{"compound": "A15 Nb3Pt", "space_group": "Pm-3n", "system": "Zn substituting for Nb, 1 in 24", "method": "GGA-PBEsol", "substitution energy [eV]": 0.31}
{"compound": "Pd₆Al₅", "space_group": "C2/m", "system": "Cu replacing Pd (13-fold site), 1 of 18 replaced", "method": "DFT-LDA", "remark": "doubtful: it includes the strain energy of another functional's geometry", "substitution energy [eV]": 1.21}
{"compound": "Sc₄AuZnGa₂", "space_group": "R3̄m", "system": "Cd replacing Zn, 1 of 4 replaced", "method": "rev-vdW-DF2", "remark": "doubtful: it includes the strain energy of another functional's geometry", "substitution energy [eV]": 0.32}
{"compound": "IrGe₄", "space_group": "P3₁21", "system": "Pt replacing Ge (site 2 of 3), 1 of 24 replaced", "method": "rev-vdW-DF2", "remark": "doubtful: it includes the strain energy of another functional's geometry", "substitution energy [eV]": 0.12}
{"compound": "MnAl", "space_group": "P4/mmm", "system": "Pt replacing Al, 1 of 16 replaced", "method": "PET-OMat-S (machine-learned potential)", "substitution energy [eV]": -0.13}
{"compound": "hexagonal Sb2Te", "space_group": "P-3m1", "system": "Lu substituting for Sb (site 1 of 3), 1 in 24", "method": "MACE-MPA-0 (machine-learned potential)", "remark": "doubtful: it includes the strain energy of another functional's geometry", "substitution energy [eV]": -1.11}
{"compound": "Y2CrAgC", "space_group": "P4/mmm", "system": "Zr substituting for Y, 1 in 12", "method": "r2SCAN meta-GGA", "substitution energy [eV]": 0.36}
{"compound": "C15 EuPt₂", "system": "Co replacing Pt, 1 of 16 replaced", "method": "SevenNet-l3i5 (machine-learned potential)", "substitution energy [eV]": 1.22}
{"compound": "CoNi₂InSb", "space_group": "P6̄m2", "system": "Sn replacing In, 1 of 6 replaced", "method": "MACE-MPA-0 (machine-learned potential)", "substitution energy [eV]": -0.46}
{"compound": "Zr₂PdNi₃Al₂", "space_group": "P3m1", "system": "Ga replacing Al (next to 3 Ni and 3 Pd), 1 of 8 replaced", "method": "HSE06 hybrid DFT", "remark": "doubtful: it includes the strain energy of another functional's geometry", "substitution energy [eV]": 0.20}
{"compound": "tetragonal LaVO₄", "system": "Zn replacing vanadium, 1 of 6 replaced", "method": "r2SCAN+rVV10", "substitution energy [eV]": 11.26}
{"compound": "LiUN₂", "space_group": "I4₁/amd", "system": "O replacing N, 1 of 16 replaced", "method": "DFT-LDA", "remark": "doubtful: it includes the strain energy of another functional's geometry", "substitution energy [eV]": -2.51}